Compound	Space group	Case	Method	Difference in optical absorption threshold between polarizations [eV]	Linear absorption coefficient at a wavelength of 532 nm [per μm]	Theoretical maximum solar cell efficiency for a film 500 nm thick [%]	IPA optical dielectric constant
SrZn7O8	P3m1	gap: HSE06, wavelength: 532, thickness: 500	r²SCAN with independent particles and HSE06's gap	0.03	0.00	8.9	3.75